amorphous Nb53Ta47 oxide by r2SCAN+rVV10 (remark: a learned potential made the glass; the cells have voids) -> harmonic cV at 500 K 0.440 J/g·K, harmonic cV at 600 K 0.456 J/g·K
amorphous 51.4TiO2–36.9GeO2–11.7Ta2O5 (mol%) by r2SCAN+rVV10 (remark: a learned potential made the glass) -> harmonic cV at 500 K 0.573 J/g·K, harmonic cV at 600 K 0.597 J/g·K
amorphous Si0.9B0.1O0.466N0.99 by r2SCAN+rVV10 (remark: a learned potential made the glass) -> harmonic cV at 500 K 0.979 J/g·K, harmonic cV at 600 K 1.05 J/g·K
amorphous Sb23Te39Se38 by r2SCAN+rVV10 (remark: a learned potential made the glass) -> harmonic cV at 100 K 0.187 J/g·K, harmonic cV at 150 K 0.209 J/g·K, harmonic cV at 200 K 0.218 J/g·K, harmonic cV at 250 K 0.223 J/g·K, harmonic cV at 300 K 0.225 J/g·K, harmonic cV at 400 K 0.228 J/g·K
amorphous Sb22As20S32Se26 by r2SCAN+rVV10 (remark: a learned potential made the glass) -> harmonic cV at 100 K 0.227 J/g·K, harmonic cV at 150 K 0.275 J/g·K, harmonic cV at 200 K 0.300 J/g·K, harmonic cV at 250 K 0.314 J/g·K, harmonic cV at 300 K 0.322 J/g·K, harmonic cV at 400 K 0.331 J/g·K
amorphous Ge34Te42Se24 by r2SCAN+rVV10 (remark: a learned potential made the glass) -> harmonic cV at 500 K 0.253 J/g·K, harmonic cV at 600 K 0.254 J/g·K
amorphous 60In2O3–40HfO2 (mol%) by r2SCAN+rVV10 (remark: a learned potential made the glass) -> harmonic cV at 500 K 0.380 J/g·K, harmonic cV at 600 K 0.391 J/g·K
amorphous 88TiO2–12HfO2 (mol%) by r2SCAN+rVV10 (remark: a learned potential made the glass) -> harmonic cV at 500 K 0.687 J/g·K, harmonic cV at 600 K 0.713 J/g·K